Simulation summary

crystal, space group, theory, electronic permittivity, ionic permittivity, refractive index, birefringence, reflectance below the gap, electronic polarisability [Å³ per formula unit]
RbCaAs, P4/nmm, r2SCAN and r2SCAN+rVV10, 5.20, 5.75, 2.28, 0.128, 0.152, 14.4